r2SCAN+rVV10 run on La3NiSi3 in Imm2, (010) surface, 10.8 Å film finished: surface energy = 1.57 J/m²
HSE12s run on Ni2AuIn4 in R-3m, (10-11)-oriented surface, 10.7 Å film (remark: doubtful: it includes the strain energy of another functional's geometry) finished: surface energy = 0.82 J/m²
WC run on NiAs-type ScTe, (11-20)-oriented surface, 18.2 Å film (remark: doubtful: it includes the strain energy of another functional's geometry) finished: surface energy = 0.82 J/m²
vdW-DF-cx run on BaAg2SiSe2Te2 in C2, (100)-oriented surface, 7.3 Å film (remark: doubtful: it includes the strain energy of another functional's geometry) finished: surface energy = 0.37 J/m²